harmonic transition-state theory on RPBE//rev-vdW-DF2 run on C₆H₆* dissociation to cyclo[CCHCHCHCHCH]* and H* over Co(0001) finished: log10 of the backward rate constant in s⁻¹ (300 °C, per site at unit coverages) = 9.4, log10 of the reaction probability per collision from the gas (300 °C) = -13.5
harmonic transition-state theory on RPBE//rev-vdW-DF2 run on surface reaction Al(CH₃CH(CH₂)CH₃)2(ads) + TiF₄(ads) → Al(CH₃CH(CH₂)CH₃)2F(ads) + TiF₃(ads) on Al-terminated γ-TiAl(110) (remark: may include the slab's own magnetism; no saddle was found on the path) finished: log10 of the backward rate constant in s⁻¹ (300 °C, per site at unit coverages) = 11.8
harmonic transition-state theory on r2SCAN+rVV10//rev-vdW-DF2 run on the reaction SiHI3* → SiHI2* + I* on Si-terminated hexagonal MoSi2(10-11) (remark: the same calculation in rev-vdW-DF2 missed its lab check on barriers; the surface itself rearranges; an adsorbate has partly split; the saddle is mainly another motion than the bond's breaking; further bonds break past the saddle) finished: log10 of the backward rate constant in s⁻¹ (300 °C, per site at unit coverages) = -3.8
harmonic transition-state theory on optB88-vdW//rev-vdW-DF2 run on the reaction CH2CHCC* → CHCHCC* + H* on Mo/N-terminated β-Mo2N(001) (remark: the same calculation in rev-vdW-DF2 missed its lab check on barriers) finished: log10 of the backward rate constant in s⁻¹ (300 °C, per site at unit coverages) = 8.1